Calculated properties

InGa4Te7 (space group Pmn21) / r2SCAN+rVV10 / distance to the next valence band of its spin: 0.00 eV
FrHgF4 (space group C2/c) / r2SCAN / distance to the next valence band of its spin: 0.00 eV
Sr6FeN5 (space group P63/mcm) / r2SCAN / distance to the next valence band of its spin: 0.03 eV
LaGdH2I4 (space group P-6m2) / r2SCAN+rVV10 / distance to the next valence band of its spin: 0.28 eV
rhombohedral IrO12Sm6 (space group R-3) / r2SCAN / distance to the next valence band of its spin: 0.01 eV
trigonal GdO4Rb2Tm (space group P-3m1) / r2SCAN / distance to the next valence band of its spin: 0.01 eV
monoclinic Cu2K2Se4U (space group C2/m) / r2SCAN+rVV10 / distance to the next valence band of its spin: 0.29 eV
orthorhombic AuO6V2 (space group Ibam) / r2SCAN+U / distance to the next valence band of its spin: 1.29 eV
orthorhombic Cu2GeMnSe4 (space group Pmn21) / r2SCAN / distance to the next valence band of its spin: 0.00 eV
monoclinic K2PuSe3 (space group C2/m) / r2SCAN+rVV10 / distance to the next valence band of its spin: 0.01 eV
SrPuF5 (space group C2/c) / r2SCAN / distance to the next valence band of its spin: 0.40 eV
CeCuSbH (space group P3m1) / r2SCAN / distance to the next valence band of its spin: 0.11 eV
hexagonal AmH3O3 (space group P63/m) / r2SCAN / distance to the next valence band of its spin: 0.00 eV
tetragonal MnO6PaRa2 (space group I4/mmm) / r2SCAN+U / distance to the next valence band of its spin: 0.89 eV
tetragonal AgCs3F5 (space group P4/mbm) / r2SCAN / distance to the next valence band of its spin: 0.00 eV / distance to the valence top of the other spin: 0.35 eV
monoclinic EuFHO (space group C2/m) / r2SCAN / distance to the next valence band of its spin: 0.00 eV
monoclinic Br4Cl2In2Nb (space group C2/m) / r2SCAN+rVV10 / distance to the next valence band of its spin: 1.08 eV
Cs2KYbBr6 (space group Fm-3m) / r2SCAN+rVV10 / distance to the next valence band of its spin: 0.00 eV
triclinic CuO4Sr (space group P-1) / r2SCAN / distance to the next valence band of its spin: 0.07 eV
Sr3EuRhO6 (space group R-3c) / r2SCAN / distance to the next valence band of its spin: 0.00 eV
rhombohedral CuF6Li2Na (space group R3) / r2SCAN / distance to the next valence band of its spin: 0.00 eV / distance to the valence top of the other spin: 0.37 eV
monoclinic AcCa2O6Ru (space group Pc) / r2SCAN / distance to the next valence band of its spin: 0.00 eV
trigonal Ag2CaF9Rb3 (space group P-3m1) / r2SCAN / distance to the next valence band of its spin: 0.14 eV
Cs3Mo2Cl9 (space group P63/mmc) / r2SCAN+U+rVV10 / distance to the next valence band of its spin: 0.00 eV